DFT results

Calculations on the reaction Al(acac)3* → Al vacancy + Al(acac)3(g) at a top Al atom (originally bonded to 6 F) on α-AlF3(01-12) at the hexacoordinated surface site (surface unit cell of 1.92 nm²) with rev-vdW-DF2//r2SCAN+rVV10 (remark: not checked against measurements; a state may be metastable; crowded by its periodic images) yield an energy change on desorption of the etch product of 4.02 eV.
Calculations on the reaction Zr(tfac)3* + F* → ZrF(tfac)3(g) (tfac = trifluoroacetylacetonate) at the added Zr atom (originally bonded to 6 F) on β-ZrF4(100) decorated with a single ZrF4 unit (surface unit cell of 1.54 nm²) with r2SCAN+rVV10 (remark: not checked against measurements; crowded by its periodic images) yield an energy change on desorption of the etch product of 3.00 eV.